Computed values

cubic double perovskite strontium aluminum tantalate | PBEsol | lowest optical phonon frequency at Γ (imaginary shown as negative) -44.98 cm⁻¹
potassium lithium fluoride KLi$_{2}$F$_{3}$ [Immm] | PBEsol | polycrystalline transverse sound velocity 3.217 km s⁻¹ | Debye temperature from elastic wave velocities 472.9 K